DFT results

## methylated amorphous SiO₂ with 2.8 × 10¹⁴ Si-CH₃/cm² and 1.4 × 10¹⁴ OH/cm² (SiOCH model), reaction Ru(acac)2(CO)2 → Ru(acac)2(CO)* + CO (Ru(acac)2(CO)2 = bis(acetylacetonato)dicarbonylruthenium) at a full inhibitor layer of acetic acid (bound by AcOH + OH* → C2H3O2* + H2O; 0.7 per nm²), 1.45 nm² cell
r²SCAN+rVV10 results
remark: one patch of a glass that a learned potential made; the slab may have a lower form
reacting Ru-O distance at the transition state: 2.96 Å
reacting Ru-C distance at the transition state: 3.11 Å

## (0001) surface of wurtzite CoO bearing 5.7 bridging OH groups per square nanometre, representing cobalt native oxide, reaction Ru(tmm)(CO)3 → Ru(tmm)(CO)2* + CO (Ru(tmm)(CO)3 = tricarbonyl(trimethylenemethane)ruthenium) at a full inhibitor layer of butylphosphonic acid (bound by BuPO3H2 → PC4H10O3* + H*; 2.8 per nm²), less one molecule per cell,, 1.40 nm² cell
r²SCAN+rVV10 results
remark: an unconfirmed saddle
reacting Ru-O distance at the transition state: 2.71 Å
reacting Ru-C distance at the transition state: 2.66 Å